Simulation summary

Q: What does LAK give for Si substituting for Al in D019 YAl3 (space group P63/mmc) (1 in 18)?
A: The density of states N(E) averaged over approximately EF ± 0.4 eV is 0.254 states/eV per atom.